{"compound": "In-for-P substitution near the interface of pseudomorphic In0.5Ga0.5As on InP(001)", "system": "distance from interface 1 into InP = 5.2 Å, 4 bonds to In", "method": "HSE06", "remark": "one site in one model; one charge is only metastable; not converged with the cell's size; this method missed its lab check", "vertical level above valence band of In0.5Ga0.5As (charge +2 to +1) [eV]": 0.08, "relaxation energy after the vertical transition (charge +2 to +1) [eV]": 0.29, "mass-weighted displacement ΔQ between the charge states (+2/+1) [amu^½ Å]": 5.8}